At the r2SCAN+rVV10 level, Ba2ZrSe2S2 [I4/mmm, tetragonal] (at T = 300 K) shows a frequency below which heat is carried (50%) of 81 cm-1 and a frequency below which heat is carried (90%) of 204 cm-1.